Computed values

When MgCuPBr (P4/mmm, #123) (constrained to the MgCuAsBr lattice) is calculated with PBEsol+D3(BJ), the density of electronic states g(E) within roughly 0.2 eV on either side of the Fermi level is 0.666 states/eV per atom and the mean carrier speed at the Fermi energy is 3.950 10⁵ m/s. When TiAlAs (Fdd2, #43) (biaxially strained by +3.6% in the (001) plane) is calculated with r²SCAN, the density of electronic states g(E) within roughly 0.2 eV on either side of the Fermi level is 0.351 states/eV per atom, the energy relative to the unstrained structure is 38.15 meV per atom and the average of the two in-plane principal stresses (tension taken as positive) is 10.14 GPa.